PET-OMat-S (machine-learned potential) run on Ca2Pd3AuAl4 (P-4m2), Na substituting for Ca, 1 in 8 finished: substitution energy E_sub = 1.30 eV
DFT (r2SCAN) run on CaNiGe (P4/nmm), Ga substituting for Ge, 1 in 8 finished: substitution energy E_sub = 0.34 eV
MACE-MPA-0 (machine-learned potential) run on double perovskite La₂ZnTiO₆, substitutional Se impurity at the O site (site 3 of 3), 1 in every 24 substituted finished: substitution energy E_sub = 4.74 eV
r2SCAN+rVV10 run on MnTiVSe4 (P1), Zr substituting for Ti, 1 in 4 (remark: doubtful: it includes the strain energy of another functional's geometry) finished: substitution energy E_sub = -0.60 eV
rVV10 run on Pt₄SSe₆Te (P1, No. 1), substitutional As impurity at the S site, 1 in every 4 substituted finished: substitution energy E_sub = 0.37 eV
r2SCAN+SOC run on YRuAl₁₁ (C2/m, No. 12), substitutional Sc impurity at the Y site, 1 in every 4 substituted (remark: doubtful: it includes the strain energy of another functional's geometry) finished: substitution energy E_sub = 0.78 eV
optB88-vdW run on chalcopyrite-type CuPN₂, substitutional Ge impurity at the N site, 1 in every 16 substituted (remark: doubtful: it includes the strain energy of another functional's geometry) finished: substitution energy E_sub = 4.46 eV
DFT (r2SCAN) run on InGa₂PAs₂ (P3m1, No. 156), substitutional C impurity at the P site (site 2 of 2), 1 in every 8 substituted finished: substitution energy E_sub = 3.19 eV
MACE-MPA-0 (machine-learned potential) run on CrPt₆Ga (P4/mmm, No. 123), substitutional Zn impurity at the Ga site, 1 in every 4 substituted finished: substitution energy E_sub = 0.30 eV
SevenNet-0 (machine-learned potential) run on Fe₂CoSn₃ (Cmmm, No. 65), substitutional Ga impurity at the Co site, 1 in every 6 substituted finished: substitution energy E_sub = 0.45 eV
DFT (PBEsol) run on Zr₅Ge₃N (P6₃/mcm, No. 193), substitutional C impurity at the N site, 1 in every 4 substituted finished: substitution energy E_sub = 2.06 eV
r2SCAN+SOC run on Ta₄Nb₄AsP₇ (Cm, No. 8), substitutional Hf impurity at the Ta site (site 2 of 4), 1 in every 8 substituted (remark: doubtful: it includes the strain energy of another functional's geometry) finished: substitution energy E_sub = -0.35 eV
DFT (r2SCAN) run on Rb2SeBr4 (I4/mmm), I substituting for Br, 1 in 16 finished: substitution energy E_sub = 0.40 eV
DFT (LDA) run on D022 NbAl₃, substitutional Au impurity at the Nb site, 1 in every 9 substituted (remark: doubtful: it includes the strain energy of another functional's geometry) finished: substitution energy E_sub = 2.01 eV
SevenNet-l3i5 (machine-learned potential) run on Ba4Nb2O9 (P63/m), Sn substituting for Nb, 1 in 4 finished: substitution energy E_sub = 5.47 eV
DFT (r2SCAN) run on InGa2 (Fd-3m), Sn substituting for Ga, 1 in 16 (remark: doubtful) finished: substitution energy E_sub = 0.03 eV
r2SCAN+SOC run on Ti5Nb3CN7 (Cm), W substituting for Nb (site 2 of 2), 1 in 6 (remark: doubtful: it includes the strain energy of another functional's geometry) finished: substitution energy E_sub = 2.04 eV
DFT (LDA) run on ZrTiTe4 (P2/m), Bi substituting for Te (next to 1 Ti and 2 Zr), 1 in 16 finished: substitution energy E_sub = 1.31 eV
DFT (PBEsol) run on Sr₃SeTe₂ (C2/m, No. 12), substitutional S impurity at the Se site, 1 in every 5 substituted finished: substitution energy E_sub = -0.10 eV
r2SCAN+D3(BJ)-ATM+SOC run on Ir₂CuZn₅ (I4/mmm, No. 139), substitutional Rh impurity at the Ir site, 1 in every 8 substituted (remark: doubtful: it includes the strain energy of another functional's geometry) finished: substitution energy E_sub = -0.61 eV
hybrid DFT (HSE06) run on ScPd₂Cu (P4/mmm, No. 123), substitutional Zn impurity at the Cu site, 1 in every 8 substituted finished: substitution energy E_sub = 0.18 eV
SevenNet-0 (machine-learned potential) run on CuO (P4₂/mmc, No. 131), substitutional Br impurity at the O site, 1 in every 16 substituted finished: substitution energy E_sub = 2.06 eV
MACE-MPA-0+D3(BJ) (machine-learned potential) run on Ga₆TeSe₂S₃ (P3m1, No. 156), substitutional Cd impurity at the Ga site (site 3 of 6), 1 in every 18 substituted finished: substitution energy E_sub = 0.43 eV
DFT (PBEsol) run on Mo₃Al₈ (C2/m, No. 12), substitutional Au impurity at the Al site (site 4 of 4), 1 in every 24 substituted finished: substitution energy E_sub = 1.42 eV